DFT (r2SCAN) gives orthorhombic Y$_{2}$Ag$_{3}$Au$_{2}$ (No. 65) a formation energy of -0.47 eV/atom.

r2SCAN+rVV10 predicts that monoclinic C$_{14}$H$_{9}$BrN$_{2}$O$_{2}$ (No. 4) has a formation energy of -0.07 eV/atom.

r2SCAN+U+rVV10 predicts that trigonal Cs$_{3}$Ag$_{2}$MnBr$_{9}$ (No. 164) has a formation energy of -1.27 eV/atom.

r2SCAN+rVV10 predicts that LiAl(IO3)4 (P-1) has a formation energy of -0.97 eV/atom.

DFT (r2SCAN) gives monoclinic NaCoTiSe$_{3}$ (No. 11) a formation energy of -1.05 eV/atom.

DFT (r2SCAN) gives rhombohedral La$_{6}$CoPdPt$_{2}$ (No. 146) a formation energy of -0.63 eV/atom.

DFT (r2SCAN) gives monoclinic Ba$_{8}$PdPt$_{2}$Au (No. 10) a formation energy of -0.62 eV/atom.

DFT (r2SCAN) predicts that monoclinic CaZr(AsO$_{4}$)$_{2}$ (No. 12) has a formation energy of -2.35 eV/atom.

DFT (r2SCAN) gives Rb3TmY2O6 (C2/m) a formation energy of -2.98 eV/atom.

DFT (r2SCAN) gives orthorhombic CaIn$_{2}$Sn$_{2}$ (No. 63) a formation energy of -0.26 eV/atom.

DFT (r2SCAN) gives orthorhombic BaSc$_{2}$S$_{4}$ (No. 62) a formation energy of -2.31 eV/atom.

DFT (r2SCAN) gives orthorhombic ZnZrTe$_{2}$ (No. 38) a formation energy of -0.72 eV/atom.